DFT results

Task: estimate the AM05 result for a neutral In vacancy (site 2 of 4) in In4AlP2As3 [P1] (30-atom cell) (remark: doubtful: the moment doesn't fit the electron count, so bands are partly filled on this k-mesh).
Answer: net μ_spin per cell 0.681 μ_B and maximum site-projected spin moment 0.203 μ_B

Q: What does r2SCAN give for the Te_Br defect in Ba2AuO2Br [R-3m] (1 in every 4 substituted)?
A: The net μ_spin per cell is 1 μ_B and the maximum site-projected spin moment is 0.378 μ_B.

Task: estimate the r2SCAN result for the Mn_Ag defect in stannite-type AZTS (1 in every 8 substituted) (remark: doubtful: the moment doesn't fit the electron count, so bands are partly filled on this k-mesh).
Answer: net μ_spin per cell 4.606 μ_B and maximum site-projected spin moment 4.324 μ_B

Task: estimate the r²SCAN+D3(BJ) result for the C_N defect in ZnAlNO [Pca2_1] (1 in every 8 substituted).
Answer: net μ_spin per cell 1 μ_B and maximum site-projected spin moment 0.448 μ_B

Task: estimate the r²SCAN+rVV10 result for the Li_Ni defect in La3NiAlS7 [P6_3] (1 in every 4 substituted) (remark: not the ground state).
Answer: net μ_spin per cell 5 μ_B and maximum site-projected spin moment 1.339 μ_B

Q: What does r²SCAN+rVV10 give for Cd substituting for Ti in LiNbO3-type ZnTiO3 [R3c] (1 in 8)?
A: The net μ_spin per cell is 2 μ_B and the maximum site-projected spin moment is 0.295 μ_B.

Task: estimate the MGGAC result for the Sb_Se defect in wurtzite magnesium selenide (1 in every 24 substituted).
Answer: net μ_spin per cell 0.994 μ_B and maximum site-projected spin moment 0.292 μ_B

Q: What does rVV10 give for the Bi_S defect (site 2 of 3) in SnGeS3 [P2_1/c] (1 in every 24 substituted)?
A: The net μ_spin per cell is 1 μ_B and the maximum site-projected spin moment is 0.205 μ_B.